First-principles data

compound	space group	case	functional	remark	result
intermetallic Ca2AuZn2	Immm	-	PBEsol+SOC	-	density of states within about 0.2 eV of the Fermi level 0.592 states/eV per atom
BaLaPd2P2 (barium lanthanum palladium phosphide)	P-3m1	-	optB86b-vdW	-	density of states within about 0.2 eV of the Fermi level 0.267 states/eV per atom
intermetallic Fe2Co	P-3m1	+3% biaxial strain in the (0001) plane	HSE06	-	density of states within about 0.2 eV of the Fermi level 0.360 states/eV per atom; spin polarisation near the Fermi level -41.27 %; largest spin moment on one atom 3.189 μB; energy relative to the unstrained cell 22.95 meV/atom; mean in-plane stress, positive in tension 9.527 GPa
ordered BaSn0.5Ge0.5	Amm2	+0.75% biaxial strain in the (001) plane	HSEsol	-	density of states within about 0.2 eV of the Fermi level 0.267 states/eV per atom; mean Fermi velocity 2.910 10⁵ m/s; energy relative to the unstrained cell 0.970 meV/atom; mean in-plane stress, positive in tension 0.492 GPa
ZrCdIn2	P4/mmm	-	HSE06	-	density of states within about 0.2 eV of the Fermi level 0.262 states/eV per atom; shear modulus (Hill average) 48.72 GPa; Young's modulus (Hill average) 123.2 GPa; elastic constant C11 147.5 GPa; elastic constant C12 53.98 GPa; elastic constant C13 55.74 GPa
intermetallic Zn4Cu	I4/mmm	on the lattice of Pt4Cu	r2SCAN+SOC	-	density of states within about 0.2 eV of the Fermi level 0.271 states/eV per atom
CaIr2SiGe	I4mm	-1% biaxial strain in the (100) plane	HSE06	-	density of states within about 0.2 eV of the Fermi level 0.211 states/eV per atom; energy relative to the unstrained cell 3.062 meV/atom; mean in-plane stress, positive in tension -2.897 GPa
V6CoSe2 (vanadium cobalt selenide)	P-62m	on the lattice of Ti6CoSe2	AM05	-	density of states within about 0.2 eV of the Fermi level 1.437 states/eV per atom; spin polarisation near the Fermi level 7.71 %; largest spin moment on one atom 0.151 μB
BaCuGe3	I4mm	-	PBEsol	-	density of states within about 0.2 eV of the Fermi level 0.206 states/eV per atom; shear modulus (Hill average) 40.51 GPa; Young's modulus (Hill average) 101.9 GPa; elastic constant C11 109.1 GPa; elastic constant C12 61.59 GPa; elastic constant C13 43.80 GPa
La2CuSi (lanthanum copper silicide)	Fm-3m	-	PBEsol	-	density of states within about 0.2 eV of the Fermi level 0.863 states/eV per atom; mean Fermi velocity 2.865 10⁵ m/s; shear modulus (Hill average) 20.74 GPa; Young's modulus (Hill average) 56.18 GPa; elastic constant C11 85.44 GPa; elastic constant C12 53.63 GPa
TiCuGe	P4/nmm	on the lattice of ZrCuGe	r2SCAN	-	density of states within about 0.2 eV of the Fermi level 0.563 states/eV per atom; Drude plasma energy (mean over directions) 3.822 eV; Drude plasma energy (in the basal plane) 3.834 eV; Drude plasma energy (along c) 3.799 eV; resistivity times mean free path, ρλ (mean over directions) 14.50 10⁻¹⁶ Ω m²; resistivity times mean free path, ρλ (in the basal plane) 14.94 10⁻¹⁶ Ω m²
Pb2C (lead carbide)	I-4m2	-	r2SCAN	doubtful	density of states within about 0.2 eV of the Fermi level 0.440 states/eV per atom
Sn3PbSi2 (tin lead silicide)	Imm2	+3.6% biaxial strain in the (100) plane, other dimensions held	TPSS	-	density of states within about 0.2 eV of the Fermi level 0.152 states/eV per atom
Pb4CGe3	P-4m2	+3% biaxial strain in the (001) plane	LAK	-	density of states within about 0.2 eV of the Fermi level 0.236 states/eV per atom
intermetallic Y2PtAl	Amm2	-	HSE06	-	density of states within about 0.2 eV of the Fermi level 0.777 states/eV per atom; mean Fermi velocity 2.929 10⁵ m/s
Ga3AlN3As	Cm	-	AM05	-	density of states within about 0.2 eV of the Fermi level 0.050 states/eV per atom
MoVSe4	P-6m2	-	rVV10	-	density of states within about 0.2 eV of the Fermi level 0.206 states/eV per atom; spin polarisation near the Fermi level -57.01 %; largest spin moment on one atom 0.933 μB
LuZr3N4 (lutetium zirconium nitride)	Pm-3m	-	r2SCAN	-	density of states within about 0.2 eV of the Fermi level 0.270 states/eV per atom
intermetallic WNi3In2	P4/mmm	-	LDA	-	density of states within about 0.2 eV of the Fermi level 0.644 states/eV per atom; shear modulus (Hill average) 61.93 GPa; Young's modulus (Hill average) 167.5 GPa; elastic constant C11 247.4 GPa; elastic constant C12 161.1 GPa; elastic constant C13 166.4 GPa
intermetallic SrPt3Al2	P6/mmm	-	optB88-vdW	-	density of states within about 0.2 eV of the Fermi level 0.284 states/eV per atom
NiAsTe	P3m1	-	BEEF-vdW	-	density of states within about 0.2 eV of the Fermi level 0.431 states/eV per atom; mean Fermi velocity 6.807 10⁵ m/s
TiAgGa2	P4/mmm	-	OFR2	-	density of states within about 0.2 eV of the Fermi level 0.430 states/eV per atom; mean Fermi velocity 4.925 10⁵ m/s
Mg4SnC2Sb	P-6m2	-	HSE12s	-	density of states within about 0.2 eV of the Fermi level 0.484 states/eV per atom
intermetallic MoW2	Cmme	-	HSE03+SOC	-	density of states within about 0.2 eV of the Fermi level 0.359 states/eV per atom
ScTiO (scandium titanium oxide)	P4/nmm	-	BLYP	-	density of states within about 0.2 eV of the Fermi level 0.849 states/eV per atom
intermetallic Pd2CuAu	P4/mmm	-	MN15-L	-	density of states within about 0.2 eV of the Fermi level 0.491 states/eV per atom; mean Fermi velocity 5.808 10⁵ m/s
Ti2TaC3 (titanium tantalum carbide)	P-3m1	-	WC	-	density of states within about 0.2 eV of the Fermi level 0.258 states/eV per atom
Hf2NiAu	P4mm	on the lattice of Ti2NiAu	revTPSS	-	density of states within about 0.2 eV of the Fermi level 0.524 states/eV per atom; mean Fermi velocity 4.377 10⁵ m/s
BaCo2Ge2 (barium cobalt germanide)	I4/mmm	-	PBEsol+SOC	-	density of states within about 0.2 eV of the Fermi level 0.401 states/eV per atom
intermetallic BaZrPt	P4/nmm	-	BLYP	-	density of states within about 0.2 eV of the Fermi level 1.050 states/eV per atom
Heusler ScPd2Sn	Fm-3m	+3% uniaxial strain along [001], other dimensions held	SCAN+rVV10	-	density of states within about 0.2 eV of the Fermi level 0.445 states/eV per atom; mean Fermi velocity 5.368 10⁵ m/s; energy relative to the unstrained cell 7.037 meV/atom; uniaxial stress, positive in tension 4.250 GPa
SrAgP (strontium silver phosphide)	P-6m2	on the lattice of SrPdP	r2SCAN	-	density of states within about 0.2 eV of the Fermi level 0.297 states/eV per atom; mean Fermi velocity 3.924 10⁵ m/s; Drude plasma energy (mean over directions) 2.625 eV; Drude plasma energy (in the basal plane) 2.932 eV; Drude plasma energy (along c) 1.865 eV; resistivity times mean free path, ρλ (mean over directions) 36.62 10⁻¹⁶ Ω m²